WRu3Si2 (P4/mmm); PET-OMat-S (machine-learned potential); E_f -0.4 eV/atom
Ca2MgY (P4mm); WC; E_f 0.0 eV/atom
rhombohedral O6PbSc2Sn (R3); SevenNet-l3i5 (machine-learned potential); E_f -2.4 eV/atom
cubic Al8Au3Ni (Pm-3m); HSE06 hybrid DFT; E_f -0.5 eV/atom
AlGaTe5 (I-4); r2SCAN+D4; E_f -0.3 eV/atom
K3NaSe2 (P-4m2); optB88-vdW; E_f -1.3 eV/atom
tetragonal BeMg3N2O (P4/mmm); DFT (PBEsol); E_f -1.4 eV/atom
orthorhombic Ru4TaW (Cmmm); vdW-DF2 (remark: doubtful: it includes the strain energy of another functional's geometry); E_f 0.2 eV/atom
trigonal C4NbSi2W (P3m1); SG4; E_f 0.1 eV/atom
rhombohedral CaP2Ta (R-3m); HSE06 hybrid DFT (remark: doubtful: it includes the strain energy of another functional's geometry); E_f -1.0 eV/atom
rhombohedral BeCs2K2Sb2 (R-3m); optB88-vdW (remark: doubtful: it includes the strain energy of another functional's geometry); E_f -0.5 eV/atom
W4Ru3 (R3m); MACE-MPA-0 (machine-learned potential); E_f 0.2 eV/atom
orthorhombic Al4AuPd2 (Cmmm); optB88-vdW; E_f -0.6 eV/atom
CaCu2As2 (P-3m1); BEEF-vdW; E_f -0.4 eV/atom
orthorhombic Lu4S3Se3 (Pmc21); r2SCAN meta-GGA; E_f -2.1 eV/atom
Ge5Sb3 (Pm-3m); vdW-DF; E_f 0.2 eV/atom